With DFT-HSE06, we obtain for a (11-20)-oriented Pt2PdGe4 surface (space group R-3m) (film 9.9 angstroms in thickness) (remark: doubtful: it includes the strain energy of another functional's geometry) a surface energy of 0.98 J/m². Calculations on a (010)-oriented VNiGe surface (space group P2_1/m) (film 4.0 angstroms in thickness) with DFT-PBEsol yield a surface energy of 2.07 J/m². Calculations on the (101) surface of SrNi4Sn2 (space group I4/mcm) (8.2 Å film) with DFT-HSE06 (remark: doubtful: it includes the strain energy of another functional's geometry) yield a surface energy of 1.19 J/m². With DFT-HSE06, we obtain for a (010)-oriented Fe4ZnGa surface (space group C2/m) (film 8.1 angstroms in thickness) (remark: doubtful: it includes the strain energy of another functional's geometry) a surface energy of 1.45 J/m². With MS2, we obtain for a (010)-oriented CuAlSSe surface (space group Cc) (film 15.3 angstroms in thickness) (remark: doubtful: it includes the strain energy of another functional's geometry) a surface energy of 0.52 J/m². Calculations on a (001)-oriented PtNiZn3 surface (space group C2/c) (film 6.4 angstroms in thickness) with vdW-DF-cx (remark: doubtful: it includes the strain energy of another functional's geometry) yield a surface energy of 1.93 J/m². With r2SCAN+D3(BJ), we obtain for a (010)-oriented Au2Al surface (space group Cmc2_1) (film 17.7 angstroms in thickness) a surface energy of 1.56 J/m². Calculations on the (110) surface of VRh4Pt4 (space group I4/mmm) (11.5 Å film) with DFT-r2SCAN yield a surface energy of 2.10 J/m². With DFT-r2SCAN, we obtain for the (11-20) surface of Sn2Ge3C (space group P3m1) (7.9 Å film) a surface energy of 0.76 J/m². With PET-OMAD-S (machine-learned potential), we obtain for the (110) surface of Cu2SiS3 (space group Cmc21) (10.9 Å film) a surface energy of 0.39 J/m². Calculations on a (100)-oriented SrTaIr surface (space group P4/nmm) (film 6.8 angstroms in thickness) with vdW-DF2 (remark: doubtful: it includes the strain energy of another functional's geometry) yield a surface energy of 1.31 J/m². Calculations on a (101)-oriented Ca5Pd4Ag surface (space group P4/mmm) (film 6.9 angstroms in thickness) with PET-OMat-S (machine-learned potential) yield a surface energy of 0.89 J/m².